GaAs [F-43m], ordered alloy formed by replacing 1 out of every 8 As atoms with Sb, neutral Ga8As7Sb cell of symmetry F-43m | r2SCAN (remark: good to about 1 Å³) | misfit volume per Sb solute atom with respect to the pure host 11.9 Å3